Calculated properties

At the RPBE level, a single copper adatom on Ta(110) whose surface layer is a quarter Sn (remark: not checked against measurements; the added element's arrangement is assumed) shows an E<sub>a</sub> for hopping along the fast-diffusion direction of 0.704 eV and an exchange diffusion barrier with a surface atom of 1.031 eV.
According to PBEsol, a single Rh adatom on a pseudomorphic Co overlayer two atomic layers thick on Rh(111) (remark: not checked against measurements; it's partly embedded in the top layer; the added element's arrangement is assumed) has an E<sub>a</sub> for hopping along the fast-diffusion direction of 0.449 eV and an exchange diffusion barrier with a surface atom of 0.508 eV.
At the PBEsol level, a single Mo adatom on a pseudomorphic Mo bilayer on the W(110) surface (remark: not checked against measurements; the added element's arrangement is assumed) shows an E<sub>a</sub> for hopping along the fast-diffusion direction of 0.632 eV.
At the r2SCAN+rVV10 level, a single W adatom on Cu(111) under 1.5% of biaxial compression (remark: not checked against measurements) shows an E<sub>a</sub> for hopping along the fast-diffusion direction of 0.018 eV.
According to PBEsol, a single Rh atom on pristine α-Al<sub>2</sub>O<sub>3</sub>(0001) (remark: the same calculation in r2SCAN+rVV10 missed its lab check on barriers) has an E<sub>a</sub> for hopping along the fast-diffusion direction of 0.449 eV.
According to r2SCAN+rVV10, an isolated Mo atom adsorbed on Ru(0001) covered by two pseudomorphic Ag overlayers (remark: not checked against measurements; a lower site may have been missed; the adatom is metastable, as it's lower once it enters or rearranges the surface; the added element's arrangement is assumed) has an E<sub>a</sub> for hopping along the fast-diffusion direction of 0.015 eV.
At the PBEsol level, a single Ru adatom on Ti(0001) under 3% of biaxial tension (remark: not checked against measurements) shows an E<sub>a</sub> for hopping along the fast-diffusion direction of 0.338 eV and an exchange diffusion barrier with a surface atom of 0.789 eV.
According to PBEsol, a single B adatom on the Mo(110) surface (remark: the same calculation in r2SCAN+rVV10 missed its lab check on barriers) has an E<sub>a</sub> for hopping along the fast-diffusion direction of 1.020 eV.